First-principles data

Hf0.75Zr0.25O2 (polar orthorhombic Pca2₁) doped with Mg on 3.12% of the cation sublattice and charge-balanced by vacancies on 1.56% of O sites, stress-free, Hf23Zr8MgO63 SQS supercell, one configuration by DFT (LDA) => direction-averaged clamped-strain static permittivity 21.8, static dielectric constant for E ∥ a (long axis), clamped cell 19.3, clamped static relative permittivity along b 23.5, polar-axis (c) static dielectric constant, strain-clamped 22.6
tetragonal (P42/nmc) Hf0.5Zr0.5O2 with Gd on 6.25% of the cation sites, Si on 3.12% of the cation sites and compensating vacancies on 1.56% of the O sites, stress-free, one quasi-random Zr15Hf14Gd2SiO63 cell by DFT (r2SCAN) (remark: the same calculation in r2SCAN+rVV10 missed its lab check; the tetragonal cell is distorted, and is tetragonal only on average) => direction-averaged clamped-strain static permittivity 29.6, lowest principal static κ at fixed strain 20.6, intermediate principal static κ at fixed strain 29.8, greatest principal value of the static relative permittivity tensor at zero strain change 38.3
monoclinic (P21/c) ZrO2 with Se on 3.12% of the anion sites, stress-free, Zr32O62Se2 cell by DFT (PBEsol) => direction-averaged clamped-strain static permittivity 22.8, lowest principal static κ at fixed strain 18.4, intermediate principal static κ at fixed strain 23.3, greatest principal value of the static relative permittivity tensor at zero strain change 26.7
Hf0.5Zr0.5O2 (polar orthorhombic Pca2₁) doped with K on 6.25% of the cation sublattice and charge-balanced by vacancies on 4.69% of O sites, stress-free, Hf15Zr15K2O61 SQS supercell, one configuration by DFT (r2SCAN) (remark: a more distorted form of the stress-free polar phase is lower) => direction-averaged clamped-strain static permittivity 22.9, static dielectric constant for E ∥ a (long axis), clamped cell 20.7, clamped static relative permittivity along b 23.5, polar-axis (c) static dielectric constant, strain-clamped 24.5
rock-salt CaO with 2 Sr for Ca in 16 formula units, one quasi-random cell, stress-free, space group Fmmm, pseudocubic axes a ≤ b ≤ c, single domain at 0 K and fixed strain by DFT (LDA) (remark: the same calculation in r2SCAN+rVV10 missed its lab check) => average static permittivity ⟨εs⟩ 16.2, total (electronic + ionic) dielectric constant along a 16.2, b-axis static k value 16.2, static εr along c 16.4
monoclinic (P21/c) Hf0.25Zr0.75O2 with La on 12.5% of the cation sites and compensating vacancies on 3.12% of the O sites, stress-free, one quasi-random Zr21Hf7La4O62 cell by DFT (LDA) => direction-averaged clamped-strain static permittivity 19.9, lowest principal static κ at fixed strain 17.2, intermediate principal static κ at fixed strain 20.4, greatest principal value of the static relative permittivity tensor at zero strain change 22.0
tetragonal (P42/nmc) HfO2 co-doped with 12.5 at.% Al and 6.25 at.% Mo (cation basis), stress-free, Hf26Al4Mo2O64 SQS supercell, one configuration by DFT (r2SCAN) (remark: the same calculation in r2SCAN+rVV10 missed its lab check; the tetragonal cell is distorted, and is tetragonal only on average) => direction-averaged clamped-strain static permittivity 28.6, lowest principal static κ at fixed strain 18.0, intermediate principal static κ at fixed strain 30.6, greatest principal value of the static relative permittivity tensor at zero strain change 37.3
rutile TiO2 supercell of 12 formula units with 3 Ti replaced by B and another 1 B added interstitially, most stable configuration found, fully relaxed cell, P1 symmetry, parent rutile axes a ≤ b, monodomain response at 0 K and fixed strain by DFT (PBEsol) (remark: the same calculation in r2SCAN+rVV10 missed its lab check; the rutile cell is partly reconstructed; the rutile cell can't hold a distortion that may lower it; the cell is polar, so this may be a frozen ferroelectric's response; undoped rutile TiO2 comes out much too soft) => average static permittivity ⟨εs⟩ 46.3, total (electronic + ionic) dielectric constant along a 54.5, b-axis static k value 44.6, static εr along c 39.7
perovskite SrHfO3 with 1 Zn for Sr in 8 formula units, stress-free, space group Pm, pseudocubic axes a ≤ b ≤ c, single domain at 0 K and fixed strain by DFT (LDA) (remark: the same calculation in r2SCAN+rVV10 missed its lab check) => average static permittivity ⟨εs⟩ 25.1, total (electronic + ionic) dielectric constant along a 25.1, b-axis static k value 25.3, static εr along c 24.9
nitrogen-doped Hf0.5Zr0.5O2, monoclinic P21/c polymorph, 3.12% anion-site substitution, 1.56% of O sites vacant as compensation, in-plane lattice fixed to the polar phase's (111) plane at 0% biaxial strain, most stable orientation of this phase, one Hf16Zr16O61N2 special quasirandom structure by DFT (LDA) (remark: not checked against measurements; the monoclinic phase is strongly distorted) => direction-averaged clamped-strain static permittivity 23.9, static out-of-plane κ at fixed strain, long axis ≈55° and twofold axis ≈55° from the film normal, normal within its acute angle 20.9, mean high-frequency relative permittivity 5.22, lowest principal static κ at fixed strain 17.1, intermediate principal static κ at fixed strain 22.9, greatest principal value of the static relative permittivity tensor at zero strain change 31.8
polar orthorhombic (Pca21) Hf0.25Zr0.75O2 with Al on 12.5% of the cation sites and compensating vacancies on 3.12% of the O sites, stress-free, one quasi-random Zr21Hf7Al4O62 cell by r²SCAN+rVV10 (remark: a more distorted form of the stress-free polar phase is lower) => direction-averaged clamped-strain static permittivity 29.2, static dielectric constant for E ∥ a (long axis), clamped cell 20.8, clamped static relative permittivity along b 26.9, polar-axis (c) static dielectric constant, strain-clamped 39.8
Ruddlesden-Popper phase Ca4Zr3O10, (001)-oriented film under -2% biaxial strain, space group P21/c, axes of the ideal Ruddlesden-Popper cell with a ≤ b, single domain, 0 K, constant strain by DFT (LDA) (remark: not checked against measurements; the Ruddlesden-Popper cell can't hold tilts that may lower it) => average static permittivity ⟨εs⟩ 32.2, static out-of-plane permittivity 43.2, total (electronic + ionic) dielectric constant along a 26.7, b-axis static k value 26.7, static εr along c 43.1
perovskite KTaO3:Na (4 Na_K per 8 f.u.), one quasi-random cell, stress-free, space group Pmmm, pseudocubic axes a ≤ b ≤ c, single domain at 0 K and fixed strain by DFT (LDA) (remark: the same calculation in r2SCAN+rVV10 missed its lab check; a very soft mode makes the permittivity uncertain along one axis; functionals give different space groups; the soft mode is very sensitive to the pseudopotentials) => average static permittivity ⟨εs⟩ 324, total (electronic + ionic) dielectric constant along a 560, b-axis static k value 220, static εr along c 193
monoclinic (P21/c) ZrO2 with Y on 6.25% of the cation sites and H on 3.12% of the anion sites, stress-free, one quasi-random Zr30Y2O62H2 cell by hybrid DFT (HSE06) => direction-averaged clamped-strain static permittivity 18.8, lowest principal static κ at fixed strain 16.0, intermediate principal static κ at fixed strain 19.5, greatest principal value of the static relative permittivity tensor at zero strain change 20.8
Ga,Sc-codoped polar orthorhombic (Pca2_1) Hf0.5Zr0.5O2 with Ga on 3.12% and Sc on 3.12% of the cation sites and compensating vacancies on 1.56% of the O sites, stress-free, Hf15Zr15GaScO63 SQS supercell, one configuration by DFT (LDA) => direction-averaged clamped-strain static permittivity 23.3, static dielectric constant for E ∥ a (long axis), clamped cell 20.4, clamped static relative permittivity along b 24.5, polar-axis (c) static dielectric constant, strain-clamped 25.0
perovskite BaTiO3:Pb (6 Pb_Ba per 8 f.u.), one SQS supercell relaxed to zero stress, P4mm symmetry, apc ≤ bpc ≤ cpc, monodomain, fixed-strain response at T = 0 K by r²SCAN+rVV10 with PBEsol's Born charges and ε∞ (remark: this method missed its lab check; the cell is polar, so this may be a frozen ferroelectric's response) => average static permittivity ⟨εs⟩ 98.9, total (electronic + ionic) dielectric constant along a 135, b-axis static k value 135, static εr along c 26.4